crystal & case & method & remark & O-Al bond length (min) [Å] & maximum O–Al bond length [Å] & distance from surface O to the bonded Si atom of the adsorbate [Å] \\
\hline
bare, unpassivated (0001) surface of the α polymorph of Al₂O₃ & surface O atom (bonded to 3 Al, and to Si of the adsorbate; level with the adsorbate-free surface's top heavy atom) beside reacted SiH3Cl (split into SiH3 (on O) and Cl (on Al)), coverage 0.73 per nm² & r2SCAN+rVV10 & other products may be lower & 1.85 & 2.16 & 1.69 \\